Simulation summary

When wurtzite ZnO with Na on 16.7% of the cation sites and B on 16.7% of the cation sites (stress-free, one quasi-random Zn32Na8B8O48 cell) is calculated with r2SCAN+rVV10, the mean basal-plane Born effective charge of Zn (⊥ c) is 2.02 e, the mean c-axis Born effective charge of Zn is 2.10 e, the mean basal-plane Born effective charge of Na (⊥ c) is 1.03 e, the mean c-axis Born effective charge of Na is 1.06 e, the mean basal-plane Born effective charge of B (⊥ c) is 2.22 e and the mean c-axis Born effective charge of B is 2.46 e.
We ran r2SCAN+rVV10 on wurtzite ZnS with Ca on 8.33% of the cation sites (stress-free, one quasi-random Zn44Ca4S48 cell) and found that its mean basal-plane Born effective charge of Zn (⊥ c) is 1.94 e, its mean c-axis Born effective charge of Zn is 2.02 e, its mean basal-plane Born effective charge of Ca (⊥ c) is 2.15 e, its mean c-axis Born effective charge of Ca is 2.35 e, its mean basal-plane Born effective charge of S (⊥ c) is -1.96 e and its mean c-axis Born effective charge of S is -2.05 e.